Computed values

| Formula | Space group | Theory | Remark | Bulk modulus divided by modulus of rigidity | vl [km/s] | Shear sound velocity [km/s] | Average elastic wave velocity vm [km/s] | ΘD [K] | Amorphous limit of the lattice thermal conductivity [W/m·K] |
|---|---|---|---|---|---|---|---|---|---|
| CoCaTeO6 | C2 | r2SCAN+U | - | 1.95 | 6.38 | 3.52 | 3.93 | 507 | 1.4 |
| InZnEr | P6_3/mmc | r²SCAN | metallic, and in good metals electrons carry most of the heat | 1.48 | 4.00 | 2.38 | 2.64 | 281 | 0.62 |
| Pb2UO2(PO4)2 | P-1 | r²SCAN | - | 1.90 | 3.49 | 1.94 | 2.16 | 258 | 0.66 |
| Ni3ZrSc2 | Cmmm | r²SCAN | metallic, and in good metals electrons carry most of the heat | 2.69 | 5.41 | 2.70 | 3.03 | 358 | 0.95 |